Calculated properties

r²SCAN+rVV10 predicts that the (0001) surface of Pt3S4 (R-3m) has a surface energy γ of 0.28 J/m^2.